crystal & symmetry & theory & bulk elastic modulus [GPa] \\
\hline
RbZnP3O9 & R32 & r2SCAN & 50 \\
NiZnMg$_{30}$O$_{32}$ & P4/mmm, No. 123 & r²SCAN+U & 169 \\
Zr4GeC3 & P63/mmc & r2SCAN & 183 \\
BeZnS$_2$ & Pmn2$_1$, No. 31 & r2SCAN & 86 \\
Ba$_2$ThS$_6$ & P4$_2$/nmc, No. 137 & r²SCAN+rVV10 & 52 \\
Rh$_2$CoLa$_8$ & C2/m, No. 12 & r2SCAN & 26 \\
Al$_3$Ni$_2$La & Cmcm, No. 63 & r2SCAN & 105 \\
Ba4Se3 & R-3m & r²SCAN+rVV10 & 28 \\
In$_2$Ir$_4$BaGe$_4$ & I-42m, No. 121 & r2SCAN & 141 \\
AlW$_2$V$_2$ & C2/m, No. 12 & r2SCAN & 201 \\
Zn$_6$RuY$_2$ & P-3m1, No. 164 & r2SCAN & 95 \\
SnTiF$_6$ & C2/c, No. 15 & r2SCAN & 16 \\